With r²SCAN, we obtain for LiCaO [P4/mmm] (remark: the magnetic order is undecided) a max. atomic moment of 0.08 μ_B, a μ_0M of 0.19 T and an absolute value of the spin polarization at E_F of 30 %.
Calculations on Hg₂Ni₃TeO₈ [#166] with r2SCAN+U yield a max. atomic moment of 1.68 μ_B, a μ_0M of 0.00 T and a magnetic energy difference ΔE = E_other − E_FM (lowest-energy other order) of -3 meV per magnetic atom.